At the r²SCAN level, tetragonal ordered Hf0.5Zr0.5Ru (space group #123) shows a number of 5d electrons per hafnium atom in filled states of 2.8, a centroid of the occupied Hf 5d PDOS (EF = 0) of -3.02 eV, a number of 4d electrons per zirconium atom in filled states of 2.9, a centroid of the occupied Zr 4d PDOS (EF = 0) of -3.07 eV, a number of 4d electrons per ruthenium atom in filled states of 7.4 and a centroid of the occupied Ru 4d PDOS (EF = 0) of -2.87 eV. At the r2SCAN+U level, monoclinic iron carbonate (space group #15) shows a number of 3d electrons per iron atom in filled states of 6.2, an occupied Fe 3d band center relative to the valence band maximum of -3.25 eV, a number of 2p electrons per carbon atom in filled states of 1.4, an occupied C 2p band center relative to the valence band maximum of -7.86 eV, a number of 2p electrons per oxygen atom in filled states of 4.9 and an occupied O 2p band center relative to the valence band maximum of -5.05 eV. According to r²SCAN, orthorhombic YSn4 (space group #74) has a number of 4d electrons per yttrium atom in filled states of 2.2, a centroid of the occupied Y 4d PDOS (EF = 0) of -2.69 eV, a number of 5s electrons per tin atom in filled states of 1.5, a centroid of the occupied Sn 5s PDOS (EF = 0) of -7.09 eV, a number of 5p electrons per tin atom in filled states of 2.5 and a centroid of the occupied Sn 5p PDOS (EF = 0) of -3.18 eV. According to r²SCAN, ScZrCo2 (space group Fm-3m) has a number of 3d electrons per scandium atom in filled states of 1.9, a centroid of the occupied Sc 3d PDOS (EF = 0) of -1.98 eV, a number of 4d electrons per zirconium atom in filled states of 3.2, a centroid of the occupied Zr 4d PDOS (EF = 0) of -2.23 eV, a number of 3d electrons per cobalt atom in filled states of 7.8 and a centroid of the occupied Co 3d PDOS (EF = 0) of -2.05 eV.